When initially clean AlN(10-10) with 1.1 nm⁻² of N replaced, each by 3 F (surface area of 0.93 nm² per cell) is calculated with r2SCAN+rVV10 (remark: from a provisional projection), the mean F-Al ICOHP for added fluorine bonded to 1 Al is -7.70 eV and the average covalent bond order ICOBI between F and Al for newly added F bonded to 1 Al is 0.64.